Calculated properties

One NO molecule in amorphous SiO2 with one OH group to six Si (modelled as Si36O75H6) (at one cell's lowest site, centred 3 Å from the nearest atom of the undisturbed glass, closest contact N to O 3.00 Å) was studied in PBE0-D3(BJ) on r²SCAN+rVV10 geometries (remark: not checked against measurements; the glass is a bond-switching model; the search can miss sites where the gas takes an electron or reacts), where its solution energy (from the free gas, negative if bound) equals -0.26 eV.
The band of the C-C stretch of CH3 bonded to C (mixed with the C-C stretch of CH2 bonded to C and Si; one mode per cell) at the reacting site after the step O-H* + Si(nPr)Cl3 → O-Si(nPr)Cl2* + HCl on surface-hydroxylated α-Al$_2$O$_3$(0001) with bridge-bonded OH at an areal density of 15.3 nm⁻² (slab model with a cell area of 1.4 nm²) was studied in GGA-PBEsol (remark: not checked against measurements; the product may have lower forms), where its infrared intensity (per cell, field normal to the surface) equals 0.4 km/mol.
Ti on the Zr site in monoclinic ZrO$_2$ (P2$_1$/c) (net magnetization 2 μB (q = +2), 1 μB (q = +1)) was studied in DD-r²SCAN (remark: the same atoms are lower as another defect), where its mass-weighted displacement ΔQ between the charge states (+2/+1) equals 2.66 amu^½ Å and its largest displacement of an atom between the charge states (+2/+1) equals 0.16 Å.
Within ωB97X-D3(BJ), gas-phase ligand exchange between AlF$_3$ and BBr$_3$ to form AlBrF$_2$ and BBr$_2$F is found to have a Al-F distance (reacting bond in the first reactant) of 1.64 Å, a Al-F Mayer bond order (reacting bond in the first reactant) of 1.15, a Hirshfeld charge on the Al in the first reactant of 0.86 e, a B-Br distance (reacting bond in the second reactant) of 1.89 Å, a B-Br Mayer bond order (reacting bond in the second reactant) of 1.38 and a Hirshfeld charge on the B in the second reactant of 0.09 e.